[r2SCAN+SOC] monoclinic Ru5Pt7 (space group Cm), neutral C_i center, 36-site supercell, μ_Pt at the Pt-rich limit (remark: doubtful: it includes the strain energy of another functional's geometry): energy of formation = 1.7 eV
[SevenNet-0 (machine-learned potential)] Ni2HfGe2 (space group I4/mmm), (100) surface, 3.8 Å film: γ_surf = 1.2 J/m²
[DFT-r2SCAN] hexagonal RuIr3 (space group P-6m2): unit cell dimension a = 2.725 Å, unit-cell edge length c = 8.742 Å
[DFT-r2SCAN] double perovskite Sr2CrNbO6 (remark: not the ground state): Voigt–Reuss–Hill shear modulus = 111.1 GPa, aggregate Young's modulus Y (VRH) = 277.1 GPa, elastic tensor component C11 = 353.9 GPa, elastic tensor component C12 = 97.28 GPa, elastic tensor component C44 = 100.9 GPa, largest on-site spin moment = 2.749 μB
[DFT (LDA)] trigonal Cs2MgCrH6 (space group P-3m1), neutral Cs_i center, supercell of 30 atoms: total spin moment per cell = 5 μB, largest on-site spin moment = 1.540 μB
[DFT-r2SCAN] rhombohedral Sc8As3PSe4 (space group R-3m): unit cell dimension a = 7.692 Å, unit-cell edge length c = 19.01 Å
[DFT-HSE06] tetragonal Al2BP2As (space group I-4m2), Ge_P center, 1-in-18 replacement (remark: doubtful: it includes the strain energy of another functional's geometry): ΔE_sub = 1.9 eV
[HISS] tetragonal ordered Ba0.5Sr1.5Zn (space group P4mm), (110) face, 8.3 Å thick: workfunction = 2.7 eV
[DFT-PBEsol] orthorhombic ScGe2 (space group Cmcm): volume = 18 Å3/atom
[MGGAC] tetragonal IrRhCo2 (space group I-4m2), (100) face, 7.2 Å thick: workfunction = 4.7 eV
[DFT-HSE06] PtCu6Zn (space group P-6m2), Cd substituting for Cu (site 1 of 2), 1 in 18: density of states within about 0.4 eV of the Fermi energy = 0.277 states/eV per atom
[SOGGA] tetragonal W5Ir4Ni (space group P4/mmm), (110) face, 7.7 Å thick (remark: doubtful: it includes the strain energy of another functional's geometry): γ_surf = 3.9 J/m²
[DFT-PBEsol] trigonal PbSi5Ge6 (space group P3m1), neutral Pb_Si center (site 4 of 5), 36 atoms per supercell, pure elements as reference (remark: doubtful: the cell's symmetry or starting geometry may have kept it from a lower structure): energy of formation = 0.8 eV
[DFT-HSE06] triclinic Ag6CdHg2Sn3S6Se6 (space group P1): mean bond length at the Cd site for 4-fold coordination = 2.620 Å
[DD-r2SCANH] orthorhombic GeSiN2O (space group Pmm2), neutral Va_Ge center, supercell of 40 atoms: calculated HOMO-LUMO energy gap ΔEHL = 3.837 eV, total spin moment per cell = 4 μB, largest on-site spin moment = 0.811 μB
[HISS+SOC] trigonal BaAlP2O8 (space group P-3m1): volume = 13 Å3/atom
[optB86b-vdW] rhombohedral BaCa6 (space group R-3), (11-20) face, 8.2 Å thick: workfunction = 2.8 eV
[DFT-PBEsol] orthorhombic ordered SrMg0.25Zn0.75 (space group Pmm2), neutral Va_Zn center (7-fold site), 32 atoms per supercell, pure elements as reference: energy of formation = 0.5 eV
[DFT-r2SCAN] monoclinic Y6Bi5Te (space group C2/m), (010) face, 13.2 Å thick: density of states within about 0.2 eV of the Fermi energy = 0.342 states/eV per atom
[DFT-HSE06] orthorhombic Ni4Zn3Ge (space group Fmmm): calculated E_gap = 0.0 eV
[r2SCAN+SOC] La2Pd4AgSb3 (space group C222), As substituting for Sb (5-fold site), 1 in 9: density of states within about 0.4 eV of the Fermi energy = 0.394 states/eV per atom
[DFT-r2SCAN] MgPb4Se5 (space group C2/m), (110) surface, 12.0 Å film: ionization potential (IP) = 4.9 eV
[MS-PBEl] orthorhombic NbW2MoB4 (space group Amm2), neutral Va_B center (site 3 of 3), supercell of 24 atoms (remark: doubtful: the average over energy may be far from the value at the Fermi level itself, and can even change the other way): density of states within about 0.4 eV of the Fermi energy = 0.384 states/eV per atom
[DFT-HSE06] rhombohedral Sc2ZrN2 (space group R-3m), (11-20) face, 9.6 Å thick: calculated E_gap = 0.0 eV
[rev-vdW-DF2] hexagonal Ti3Ta2Ge3 (space group P63/mcm), neutral Va_Ge center, supercell of 32 atoms: density of states within about 0.4 eV of the Fermi energy = 0.744 states/eV per atom
[r2SCAN+SOC] monoclinic ZrTi5C6 (space group C2/m), (010) face, 13.9 Å thick: workfunction = 4.1 eV
[DFT (LDA)] monoclinic Ba2Sc2CuAgSe6 (space group Pm) (remark: doubtful: it includes the strain energy of another functional's geometry): enthalpy of formation = -1.6 eV atom⁻¹
[DFT-PBEsol] monoclinic Fe6PtNi2 (space group C2/m), Au_Pt center, 1-in-4 replacement: unit cell dimension a = 11.21 Å, unit-cell parameter b = 3.560 Å, unit-cell edge length c = 5.580 Å, average distance from the dopant site to its 12 nearest neighbors = 2.584 Å, ΔV/V (per-atom volumes) = 0.437 %
[DFT-r2SCAN] triclinic Ga2AlB3As6 (space group P1), P_As center (site 5 of 6), 1-in-24 replacement: unit cell dimension a = 3.665 Å, unit-cell parameter b = 7.450 Å, unit-cell edge length c = 8.242 Å, average distance from the impurity site to its closest neighbour = 2.030 Å, ΔV/V (per-atom volumes) = -0.509 %
[DFT-HSE06] trigonal CoAg (space group P3m1), (11-20) face, 5.4 Å thick (remark: doubtful: it includes the strain energy of another functional's geometry): γ_surf = 1.2 J/m²
[DFT-HSE06] α-quartz GeO2, Pd_Ge center, 1-in-9 replacement: unit-cell edge length c = 5.854 Å, average distance from the dopant site to its 4 nearest neighbors = 1.906 Å, ΔV/V (per-atom volumes) = 0.376 %
[rMS-RPBEl] rhombohedral Ta4Nb3C7 (space group R-3m), Ge_C center (site 2 of 4), 14.3% Ge doping: density of states within about 0.4 eV of the Fermi energy = 0.404 states/eV per atom